With transition-state theory on PBEsol with r2SCAN+rVV10's prefactor, we obtain for a single Au adatom at a close-packed step of Pt(100) (remark: the same calculation in r2SCAN+rVV10 missed its lab check on barriers) a jump rate per path over the step edge to the lower terrace at 25 °C of 2.9 s⁻¹, a jump rate per path over the step edge to the lower terrace at 100 °C of 700 s⁻¹, a jump rate per path over the step edge to the lower terrace at 250 °C of 360000 s⁻¹ and a jump rate per path over the step edge to the lower terrace at 400 °C of 1.1e+07 s⁻¹.
Calculations on a single Pd adatom at a close-packed step of Mo(110) with transition-state theory on PBEsol with r2SCAN+rVV10's prefactor (remark: the same calculation in r2SCAN+rVV10 missed its lab check on barriers) yield a jump rate per path over the step edge to the lower terrace at 25 °C of 0.016 s⁻¹, a jump rate per path over the step edge to the lower terrace at 100 °C of 10 s⁻¹, a jump rate per path over the step edge to the lower terrace at 250 °C of 16000 s⁻¹ and a jump rate per path over the step edge to the lower terrace at 400 °C of 970000 s⁻¹.
With transition-state theory on RPBE with r2SCAN+rVV10's prefactor, we obtain for Mg/Mg(0001), single adatom at an A-type step (remark: the same calculation in r2SCAN+rVV10 missed its lab check on barriers; only a scale, as the barrier is under 3 kT) a jump rate per path over the step edge to the lower terrace at 25 °C of 2.5e+11 s⁻¹, a jump rate per path over the step edge to the lower terrace at 100 °C of 4.3e+11 s⁻¹, a jump rate per path over the step edge to the lower terrace at 250 °C of 8.1e+11 s⁻¹ and a jump rate per path over the step edge to the lower terrace at 400 °C of 1.1e+12 s⁻¹.
With transition-state theory on r2SCAN+rVV10, we obtain for a single Sb adatom at an A step (with a square microfacet) of Ag(111) (remark: this method missed its lab check on barriers) a jump rate per path over the step edge to the lower terrace at 25 °C of 6.6 s⁻¹, a jump rate per path over the step edge to the lower terrace at 100 °C of 1300 s⁻¹, a jump rate per path over the step edge to the lower terrace at 250 °C of 500000 s⁻¹ and a jump rate per path over the step edge to the lower terrace at 400 °C of 1.4e+07 s⁻¹.
With transition-state theory on r2SCAN+rVV10 with PBEsol's prefactor, we obtain for a single Fe adatom at an A step (with a square microfacet) of Hf(0001) (remark: this method missed its lab check on barriers; functionals disagree on its spin; the slab's magnetism may be an artefact; the prefactor is assumed, and may be tenfold off) a jump rate per path over the step edge to the lower terrace at 25 °C of 260 s⁻¹, a jump rate per path over the step edge to the lower terrace at 100 °C of 33000 s⁻¹, a jump rate per path over the step edge to the lower terrace at 250 °C of 8.2e+06 s⁻¹ and a jump rate per path over the step edge to the lower terrace at 400 °C of 1.8e+08 s⁻¹.
Calculations on a single tin adatom at an A-type step, with its square microfacet, on Ru(0001) with transition-state theory on r2SCAN+rVV10 with PBEsol's prefactor (remark: this method missed its lab check on barriers; the slab's magnetism may be an artefact) yield a jump rate per path over the step edge to the lower terrace at 25 °C of 3.6e+06 s⁻¹, a jump rate per path over the step edge to the lower terrace at 100 °C of 4.6e+07 s⁻¹, a jump rate per path over the step edge to the lower terrace at 250 °C of 8.3e+08 s⁻¹ and a jump rate per path over the step edge to the lower terrace at 400 °C of 4.1e+09 s⁻¹.
With transition-state theory on RPBE with PBEsol's prefactor, we obtain for a single Cu adatom at an A step (with a square microfacet) of Zr(0001) (remark: the same calculation in r2SCAN+rVV10 missed its lab check on barriers; the program warned about an electronic state; the slab's magnetism may be an artefact) a jump rate per path over the step edge to the lower terrace at 25 °C of 2800 s⁻¹, a jump rate per path over the step edge to the lower terrace at 100 °C of 170000 s⁻¹, a jump rate per path over the step edge to the lower terrace at 250 °C of 1.9e+07 s⁻¹ and a jump rate per path over the step edge to the lower terrace at 400 °C of 2.5e+08 s⁻¹.